At the transition-state theory with Eckart tunneling on PW6B95-D3(BJ)//ωB97X-D3(BJ) level, the gas-phase protolysis SiF2(CH3)(N(CH3)2) + HF → SiF3N(CH3)2 + CH4 (remark: the same calculation in ωB97M-V missed its lab check on rates) shows a base-10 logarithm of the limiting high-pressure rate constant k_∞ in cm³ molecule⁻¹ s⁻¹ at 100 °C of -31.8, a base-10 logarithm of the limiting high-pressure rate constant k_∞ in cm³ molecule⁻¹ s⁻¹ at 200 °C of -28.1, a base-10 logarithm of the limiting high-pressure rate constant k_∞ in cm³ molecule⁻¹ s⁻¹ at 300 °C of -25.7 and a base-10 logarithm of the limiting high-pressure rate constant k_∞ in cm³ molecule⁻¹ s⁻¹ at 400 °C of -23.9. According to HISS, O-site N near the a-HfO2/a-In3GaZn2O8 interface (2.6 Å from interface 1 in a-In3GaZn2O8, coordinated by 3 In and 1 Zn) (remark: one site in one model; includes a wider rearrangement of the stack; the same calculation in HSE06 missed its lab check) has a disproportionation energy U_eff for 2 D^q → D^(q+1) + D^(q−1), q = +1 of 0.40 eV and a disproportionation energy U_eff for 2 D^q → D^(q+1) + D^(q−1), q = 0 of -0.55 eV. According to rev-vdW-DF2, the conversion of adsorbed N2H4 to adsorbed NH2NH plus adsorbed hydrogen on Ru(0001) covered beforehand by 1.3 DMPD per nm² (1.59 nm² cell, dmpd: 2,4-dimethylpentadienyl) (remark: this method missed its lab check on clean surfaces' barriers; any barrier to entering the layer is left out) has an E_TS − E(gas-phase reactant) of -0.61 eV. According to HSE06-D3(BJ) on r²SCAN+rVV10 geometries, HfSSe (S-Hf-Se from the top) on ZrS2 in the AbC BcA stacking (stacking written from the bottom layer up, anion sites capitalized, lattice mismatch fully accommodated by strain) (remark: not checked against measurements) has an out-of-plane potential difference (top minus bottom, in vacuum) of 67.2 mV. According to r²SCAN on HSE06 geometries, a pair made of a substitutional aluminum impurity at the lanthanum site and a substitutional fluorine impurity at the oxygen site in hexagonal lanthanum oxide [P-3m1, trigonal] (charge 0, spin 1/2, on the O site with 6 La at a mean 2.73 Å, about C1 symmetry, nucleus: La with 7 O at 2.33 to 2.87 Å, 3.7 Å from the atom with the most spin) (remark: the cell is far too small for this state; the isotropic part lacks core polarization) has an isotropic part of the ¹³⁹La hyperfine tensor of 36.6 MHz and a ¹³⁹La dipolar hyperfine term A_dip (A∥ = A_iso + 2A_dip) of 4.96 MHz. At the ωB97X-D3(BJ) level, an intermediate of the gas-phase ligand exchange PtH(CH3)2Cp + AlH3 → PtH2(CH3)Cp + AlH2(CH3) (singlet, with both the old and the new bonds) shows a separation of the aluminum and carbon atoms between which the reaction forms a bond of 2.11 angstrom and an aluminum-carbon bond order from Mayer analysis for the bond that the reaction forms of 0.64. According to DFT-r2SCAN, an O atom (bonded to 2 Ga and 1 Zn; 3.10 Å from the defect) at an O vacancy holding one H (charge -1; as H on metal; the missing O was bonded to 1 Ga and 3 Zn; nearest metals Zn at 1.5 Å, Ga at 1.7 Å, Zn at 2.0 Å, Zn at 2.3 Å and Ga at 3.4 Å) in amorphous InGaZnO_x (In/Ga/Zn molar ratio 1/3/6) (remark: not checked against measurements; a learned potential made the glass; metals trap two of the electrons, and in HSE06 such forms are almost never as stable as charge +1; without the cell's charged background, about 0.2 eV higher per unit of positive charge; with the core hole its sign may differ) has an O 1s binding energy shift in the initial-state approximation, relative to the O mean in the pristine film of -0.28 eV and an initial-state O 1s core-level shift (CLS) from the same atom's binding energy in the pristine structure of -0.12 eV. At the r²SCAN+rVV10 level, a shorted capacitor of tetragonal (P4mm) KNbO3 (001) between Rh-ended RhAl(001) electrodes (16 cation planes thick, ending in NbO2 below and KO above, CsCl-type RhAl strained to fit the film, abrupt single-domain model, polarized toward the top interface, planes counted from the interface that the polarization points away from) (remark: not checked against measurements; the electrode is strained by up to 5.6%) shows a mean cation Bader charge q_Bader in cation plane 13 of 2.85 e, a mean cation Bader charge q_Bader in cation plane 14 of 0.83 e, a mean cation Bader charge q_Bader in cation plane 15 of 2.80 e and a mean cation Bader charge q_Bader in cation plane 16 of 0.78 e. According to r²SCAN with semicore states, a Zn atom (bonded to 4 O at 1.90 to 2.00 Å) in amorphous InGaZnO_x (In/Ga/Zn molar ratio 1/1/4) (defect-free, melt-quenched sample 5) (remark: such values missed their lab check; a learned potential made the glass; the sign means little, as η is near 1) has a ⁶⁷Zn quadrupole coupling constant (C_Q) of -18.1 MHz. According to optB86b-vdW on r²SCAN geometries, Ag migration by the vacancy mechanism in HfB2 [P6/mmm] (on Hf's site, paired with a vacancy of Hf) (remark: not checked against measurements; may not be converged with the cell's size) has a solute–vacancy binding energy (positive = attractive) of -0.04 eV. According to HSE06 on r²SCAN geometries, Ga-site Na at an a-type TED in GaN (gallium nitride) [P63mc, hexagonal] (Burgers vector 1/3⟨11-20⟩, line along [0001], glide plane (1-100), core structure: 5/7 ring, one defect per 10.4 Å of line) (remark: the same calculation in r2SCAN missed its lab check in Si) has a defect–dislocation binding energy (>0 attractive), Fermi level 51% up the band gap, core charge +1, bulk charge -2 of 2.60 eV, a binding energy to the dislocation in charge state +1 (positive = attractive) of 4.97 eV, a binding energy to the dislocation in charge state 0 (positive = attractive) of 3.74 eV and a binding energy to the dislocation in charge state -2 (positive = attractive) of 1.82 eV. At the PBEsol ΔSCF on r²SCAN+rVV10 geometries level, a Hf atom (in C12H33HfN4; bonded to 4 N, and to 2 O of the surface) of reacted Hf(NEtMe)4 (turned into C12H33HfN4 (with H from the slab, on O)) on OH-terminated amorphous HfO2 (6.7 OH nm⁻²) (coverage 0.42 × 10¹⁴ cm⁻²) (remark: its lab check passed, but had no case like this; one small patch, and a learned potential made the glass; other products may be lower; less sure for a transition metal in a compound) shows a Hf 4f7/2 binding energy shift relative to the substrate peak of -0.82 eV. At the ωB97M-V//r²SCAN+rVV10 level, the ligand transfer F* + BCl3 → Cl* + BFCl2, which hands Cl to a top Sn atom (originally bonded to 6 F; already with 1 Cl in place of as many F) on SnF4 (001) (A = 1.65 nm² per surface cell) (remark: r2SCAN+rVV10 missed its lab check on barriers; the product has a lower form) shows a highest overall barrier between any state and a later state, with the desorption step counted of 1.33 eV. At the LAK on r²SCAN geometries level, a Ga atom (bonded to 4 O; 3.33 Å from the defect) at an O vacancy holding two H (charge 0; as two H on metals; the missing O was bonded to 3 Ga; nearest metals Ga at 2.0 Å, Ga at 2.1 Å, Ga at 2.5 Å, Ga at 3.4 Å and In at 3.5 Å) in amorphous In-Ga oxide (In:Ga = 1:5) (remark: such values missed their lab check; a learned potential made the glass) shows a NQCC C_Q for Ga-71 of 14.9 MHz. According to optB88-vdW//rev-vdW-DF2, the reaction Si2H6* → 2 SiH3* on Ir(111) precovered with 3.1 acac per nm² (1.61 nm² cell, acac: acetylacetonate) (remark: the same calculation in rev-vdW-DF2 missed its lab check on clean surfaces' barriers; the layer has a lower arrangement that the search missed; the layer rearranges into a higher form than its reference, and a lower one may exist; the search may have missed a lower arrangement of the layer; the path may rise further; any barrier to entering the layer is left out; only an estimate, as no saddle converged) has an E_TS − E(gas-phase reactant) of 0.28 eV. At the HISS level, a substitutional ruthenium impurity at the indium site in cubic indium phosphide [F-43m, cubic] (spin magnetic moments of 1 and 2 μB in charge states 0 and -1, respectively) (remark: such barriers missed their lab check, and real ones can be far lower) shows a Marcus-theory energy barrier to electron capture, initial charge 0 of 0.04 eV and a Marcus barrier for hole capture in charge state -1 of 1.26 eV. At the r²SCAN+rVV10 level, zinc blende GaN with Zn on 6.25% of the cation sites and W on 2.08% of the cation sites (stress-free, one quasi-random Ga44Zn3WN48 cell) shows an effective number of nearest neighbors of Ga of 4.0, a mean bond length of gallium atoms of 1.944 angstrom, an effective number of nearest neighbors of Zn of 3.8, a mean bond length of zinc atoms of 2.011 angstrom, an effective number of nearest neighbors of W of 4.0 and a mean bond length of tungsten atoms of 1.871 angstrom. At the r²SCAN on r²SCAN+rVV10 geometries level, a surface O atom (bonded to 3 Zr, and to Ga of the adsorbate; 0.6 Å below the adsorbate-free surface's top heavy atom) beside intact adsorbed GaMe3 on ZrO2(-111) (monoclinic, clean surface) (coverage 0.75 × 10¹⁴ cm⁻²) shows a ground-state Bader charge of O of -1.38 e and an atoms-in-molecules (AIM) charge on O with the core vacancy present and its charge counted of -0.86 e. According to rev-vdW-DF2, the reaction Ni(EtCp)2* → Ni(EtCp)* + (EtCp)* on Ni/Si-terminated NiSi(111) precovered with 3.9 CH3 per nm² (lateral cell area: 1.54 nm²) (remark: a lower path may have been missed; DFT didn't follow the whole path) has a transition-state Ni–C bond length for the bond being broken of 2.27 angstrom, a ν_imag of the transition state (magnitude, slab frozen) of 34 cm⁻¹, a transition-state net Bader charge of the adsorbate of -1.56 e and a ΔZPE‡ (forward) of -0.06 eV. According to DFT-PBEsol, migration of the vanadium interstitial in rhombohedral lanthanum aluminate (path: the lowest for long-range travel along one line, charge +2) (remark: not checked against measurements) has an E_m of 0.94 eV. At the LAK on r²SCAN geometries level, a Zn atom (bonded to 4 O; 3.32 Å from the defect) at an O vacancy with one H 2.1 Å away (charge -1; as H on metal; the missing O was bonded to 3 In; the metals nearest to the vacant site are In at 1.8 Å, In at 2.1 Å, In at 2.5 Å, In at 3.7 Å and In at 3.7 Å) in amorphous In-Ga-Zn oxide (In:Ga:Zn = 3:1:2) (remark: such values missed their lab check; a learned potential made the glass; the structure isn't a minimum in HSE06; it may ionize in a larger cell; metals trap two of the electrons, and in HSE06 such forms are almost never as stable as charge +1) shows a ⁶⁷Zn quadrupole coupling constant (C_Q) of 25.2 MHz. According to r²SCAN+rVV10, initially clean Si(111)-(2×2) adatom–rest-atom surface after adsorption of 1.3 Cl atoms per nm² (A = 1.53 nm² per surface cell) has an initial-state mean Bader charge of the surface silicon atoms that go on to bond 1 added Cl of 0.35 e, an avg. Bader partial charge, surface Si carrying 1 added Cl, after modification of 0.63 e, a mean d(Si–Si) of intact back bonds, pre-modification, surface Si receiving 1 added Cl of 2.354 angstrom and a mean bond distance from surface Si carrying 1 added Cl to its back-bonded Si neighbors, intact bonds, after modification of 2.335 angstrom. At the LAK on r²SCAN geometries level, the 60 Zn atoms in a-Ga-Zn-O (cation ratio Ga:Zn = 1:5) (defect-free, melt-quenched sample 6) (remark: such values missed their lab check; a learned potential made the glass) shows a mean absolute ⁶⁷Zn NQCC (C_Q) over all Zn nuclei of 21.5 MHz, a mean absolute value of C_Q (e²qQ/h) for ⁶⁷Zn in the 55 ZnO4 polyhedra of 21.8 MHz and a mean absolute value of C_Q (e²qQ/h) for ⁶⁷Zn in the 5 ZnO5 polyhedra of 19.1 MHz. At the LAK on r²SCAN geometries level, an O atom (bonded to 2 Ga and 1 Zn; 3.58 Å from the defect) at an O vacancy (charge 0; the missing O was bonded to 2 Ga and 1 Zn; nearest metals Ga at 1.5 Å, Ga at 1.6 Å, Zn at 3.3 Å, Ga at 3.3 Å and Ga at 3.5 Å) in a-Ga-Zn-O (cation ratio Ga:Zn = 2:1) (remark: such values missed their lab check; a learned potential made the glass) shows a ¹⁷O QCC (C_Q) of 5.25 MHz.